Q: What does GGA-PBEsol give for diffusion of the pair of substitutional P and a vacancy on Cu sites along the Σ5 (310)[001] symmetric tilt grain boundary in θ-CuAl2 (remark: not checked against measurements; a path might leave an antisite behind; a lower path may exist)?
A: The migration barrier (along [1-30]) is 2.45 eV, the migration barrier in the easiest direction minus the bulk's is 0.28 eV and the migration barrier in the easiest direction minus the bulk's, plus the segregation energy is -0.36 eV.

Q: What does r²SCAN+rVV10 give for the reaction Ti-O + CH3OH → Ti-OCH3 + H-O of one molecule with one Ti-O bond in amorphous TiO2 (at one 2.08 Å bond picked for a low transition state, with the attacked Ti bonded to 5 O, and the leaving O to 2 Ti at an angle of 143° to the bond) (remark: this method missed its lab check on reaction energies; a learned potential made the glass; other bonds change too; the search is unsure in glasses with a metal; the attacked bond doesn't fully break)?
A: The free energy of reaction (each gas at 1 bar, 25 °C) is 0.44 eV, the free energy of reaction (each gas at 1 bar, 400 °C) is 1.18 eV and the free energy of reaction (each gas at 1 bar, 900 °C) is 2.12 eV.